First-principles data

Compound; Space group; System; Method; Result; lab value
rhombohedral ordered GeSe0.75S0.25; R3m; -; r2SCAN; magnetic moment 0.0 μB/atom; -
rhombohedral Li2Pb2Te3; R-3m; -; HSE06+D3; magnetic moment 0.0 μB/atom; -
cubic V6NiBe; Pm-3; -; r2SCAN; bulk modulus 197 GPa; -
wurtzite CuCl; P63mc; -; r2SCAN; formation energy -0.6 eV/atom; CuCl (F-43m): formation enthalpy = -137 kJ/mol (298 K)
HfAl3C3; P63/mmc; -; r2SCAN; contrast of the reflectance between polarisations at 555 nm 20 points; -
rhombohedral LiBeAlO3; R3m; -; r2SCAN; bulk modulus 172 GPa; -
orthorhombic Bi2GeO5; Cmc21; (311) surface; r2SCAN; surface energy 0.8 J/m2; -
rhombohedral ordered In0.875Ga0.125Se; R3m; -; Kwant, on bands from HSE06 with spin-orbit coupling; "peak forward tunnelling current 4 log₁₀ of A/cm²; tunnelling resistance at zero bias -5.6 log₁₀ of Ω cm²; tunnelling current at a reverse bias of 0.3 V 5.6 log₁₀ of A/cm²"; -
tetragonal PbTiO3; P4mm; -; HSE06 with spin-orbit coupling where it matters, averaged at 300 K; mean hole mass in HSE06 0.56 mₑ; -
monoclinic Zn4Sn2SeS3Cl8; P2/c; -; an independent-particle absorption spectrum (r²SCAN+rVV10, shifted to HSE06's gap); "computed height of the onset of absorption above the band gap 0.42 eV; birefringence at 589 nm 0.021; refractive index at 589 nm 2.10"; -
rhombohedral Ta2OsIrSnSb; R3m; -; r²SCAN+rVV10; formation energy -0.5 eV/atom; -
epsilon-Ti2N; P42/mnm; (210) surface; r2SCAN; surface energy 2.4 J/m2; -